DFT results

Task: estimate the DFT (LDA) result for tetragonal GaCd$_2$LiTe$_4$ (I$\bar{4}$, tetragonal).
Answer: elastic stiffness constant C$_{13}$ 32.31 GPa, elastic stiffness constant C$_{33}$ 50.90 GPa, elastic stiffness constant C$_{44}$ 16.79 GPa, Hill-averaged Poisson ratio 0.341, v$_L$ (polycrystal) 3.241 km/s and v$_t$ (polycrystal) 1.591 km/s